DFT results

O vacancy with added NH near the a-SiO2/a-InGaZnO4 interface, at a depth of 3.3 Å in amorphous InGaZnO4 from interface 1 / HISS (remark: one site in one model; the passivant doesn't stay bonded at the defect; includes a wider rearrangement of the stack; an unsure charge correction; its depth differs with its charge; the same calculation in HSE06 missed its lab check) / ε(+6/+4) − E_VBM, a-InGaZnO4 1.74 eV / ε(+4/+2) − E_VBM, a-InGaZnO4 2.13 eV
N on O's site with added H near the interface of amorphous Al2O3 on amorphous InGaZnO4, 6.5 Å into the amorphous InGaZnO4 from interface 1 / DFT (r2SCAN) (remark: one site in one model; a metastable level in HSE06; the glass itself may hold the carrier; the passivant doesn't stay bonded at the defect; includes a wider rearrangement of the stack; the same calculation in HSE06 missed its lab check) / ε(+3/+2) − E_VBM, a-InGaZnO4 1.45 eV